First-principles data

Crystal, System, Functional, Remark, Result
"a-Si:H (10% H, H12Si108 cell)", "reaction Si-H + HBr → Si-Br + H2 of one molecule with one Si-H bond, at one 1.5 Å bond picked for a low product, with the attacked Si bonded to 1 H and 3 Si, and the leaving H to 1 Si, at the transition state", r2SCAN+rVV10, a learned potential made the glass, imaginary wavenumber with the rest of the glass held still 483 cm-1; distance from the attacked Si to the leaving H 1.79 Å; distance from the attacked Si to the molecule's Br 3.20 Å; distance from the molecule's Br to the transferred H 1.92 Å; distance from the leaving H to the transferred H 0.85 Å
"SiOCN glass (H atomic fraction 11%, model stoichiometry Si40O40N18C10H14)", "reaction Si-C + HBr → Si-Br + H-C of one molecule with one Si-C bond, at one 1.86 Å bond picked as typical, with the attacked Si bonded to 2 O, 1 N and 1 C, and the leaving C to 2 H and 2 Si at angles of 109°, 110° and 112° to the bond, at the transition state", r2SCAN+rVV10, the glass is a bond-switching model; the highest of 2 saddles; a higher saddle may lie on the way, imaginary wavenumber with the rest of the glass held still 417 cm-1; distance from the attacked Si to the leaving C 2.06 Å; distance from the attacked Si to the molecule's Br 3.27 Å; distance from the molecule's Br to the transferred H 1.96 Å; distance from the leaving C to the transferred H 1.28 Å
amorphous phase of GeS2, "reaction S-S + CH3OH → S-OCH3 + H-S of one molecule with one S-S bond, at one 2.06 Å bond picked for a low transition state, with the attacked S bonded to 1 S and 1 Ge, and the leaving S to 1 S and 1 Ge at an angle of 93° to the bond, at the transition state", r2SCAN+rVV10, a learned potential made the glass; other bonds change too; the highest of 2 saddles; a higher saddle may lie on the way, imaginary wavenumber with the rest of the glass held still 821 cm-1; distance from the attacked S to the leaving S 2.92 Å; distance from the attacked S to the molecule's O 2.93 Å; distance from the molecule's O to the transferred H 1.29 Å; distance from the leaving S to the transferred H 1.60 Å
amorphous phase of ZnSnO3, "reaction Zn-O + H2O → Zn-OH + H-O of one molecule with one Zn-O bond, representative Zn–O bond of 2.06 Å, attacked Zn 5-coordinated by O, leaving O bonded to 2 Sn and 2 Zn at 104°, 109° and 110° to the bond, transition state", r2SCAN+rVV10, a learned potential made the glass; other bonds change too; the highest of 2 saddles; the H passes by way of another atom; a higher saddle may lie on the way, imaginary wavenumber with the rest of the glass held still 245 cm-1; distance from the attacked Zn to the leaving O 2.51 Å; distance from the attacked Zn to the molecule's O 2.13 Å; distance from the molecule's O to the transferred H 1.55 Å; distance from the leaving O to the transferred H 1.03 Å
amorphous phase of InGaZnO4, "reaction In-O + NH3 → In-NH2 + H-O of one molecule with one In-O bond, at one 2.12 Å bond picked for a low transition state, with the attacked In bonded to 6 O, and the leaving O to 1 Zn and 2 In at angles of 116° and 138° to the bond, at the transition state", r2SCAN+rVV10, a learned potential made the glass; other bonds change too, imaginary wavenumber with the rest of the glass held still 36 cm-1; distance from the attacked In to the leaving O 3.13 Å; distance from the attacked In to the molecule's N 2.11 Å; distance from the molecule's N to the transferred H 1.48 Å; distance from the leaving O to the transferred H 1.05 Å
amorphous phase of As2Se3, "reaction As-Se + H2 → As-H + H-Se of one molecule with one As-Se bond, transition structure for scission of a representative 2.42 Å bond in a 91° As–Se–As bridge, target As bound to 3 Se, departing Se to 2 As", r2SCAN+rVV10, a learned potential made the glass; the attacked bond doesn't fully break, imaginary wavenumber with the rest of the glass held still 1131 cm-1; distance from the attacked As to the leaving Se 2.57 Å; distance from the attacked As to the molecule's attacking H 1.78 Å; distance from the molecule's attacking H to the transferred H 1.24 Å; distance from the leaving Se to the transferred H 1.65 Å
amorphous Ga2O3, "reaction Ga-O + H2 → Ga-H + H-O of one molecule with one Ga-O bond, at one 1.92 Å bond picked as typical, with the attacked Ga bonded to 5 O, and the leaving O to 3 Ga at angles of 113° and 115° to the bond, at the transition state", r2SCAN+rVV10, a learned potential made the glass; reducing the cations instead may be far more favourable; a higher saddle may lie on the way, imaginary wavenumber with the rest of the glass held still 591 cm-1; distance from the attacked Ga to the leaving O 2.65 Å; distance from the attacked Ga to the molecule's attacking H 1.75 Å; distance from the molecule's attacking H to the transferred H 0.93 Å; distance from the leaving O to the transferred H 1.27 Å
hydrogenated amorphous silicon-carbon alloy (a-SiC:H) with 42 at.% H (model composition Si40C44H60), "reaction Si-CH3 + HBr → Si-Br + CH4 of one molecule with one Si-CH3 bond, representative Si–C bond of 1.86 Å, attacked Si 4-coordinated by C, leaving C bonded to 3 H and 1 Si at 107°, 113° and 114° to the bond, transition state", r2SCAN+rVV10, the glass is a bond-switching model; the highest of 2 saddles, imaginary wavenumber with the rest of the glass held still 62 cm-1; distance from the attacked Si to the leaving C 3.19 Å; distance from the attacked Si to the molecule's Br 3.51 Å; distance from the molecule's Br to the transferred H 2.62 Å; distance from the leaving C to the transferred H 1.08 Å